Within DFT-r2SCAN, CrFe₇ (I4/mmm) is found to have a wavelength at the reflectance minimum of 390 nm and a reflectance at the dip of 54 %. Within DFT-r2SCAN, Ca₅Pd₂Bi (I4/mcm) is found to have a wavelength at the reflectance minimum of 420 nm and a reflectance at the dip of 38 %. Ba2In3Ga4Sn (P-4m2) was studied in DFT-r2SCAN, where its wavelength at the reflectance minimum equals 650 nm and its reflectance at the dip equals 58 %. CsMo3Se3 (P63/m) was studied in r2SCAN+rVV10, where its wavelength at the reflectance minimum equals 400 nm and its reflectance at the dip equals 37 %. Sc₂MgAg₂Au₂In (P-4m2) was studied in DFT-r2SCAN, where its wavelength at the reflectance minimum equals 430 nm and its reflectance at the dip equals 39 %.